Computed values

free-standing (110)-cut membrane of rutile-structured TiO2 (P42/mnm) comprising 6 cationic layers, 2×1 cell, bare, 2 Dy and 1 V_O per 38 Å² cell with Dy substituted for Ti, dopants in the outermost cation layer
functional: LDA on r2SCAN+rVV10 geometries
remark: the same calculation in r2SCAN+rVV10 missed its lab check; includes a lasting rearrangement of the host
E_seg of Dy from mid-film, negative = favorable: -0.472 eV per Dy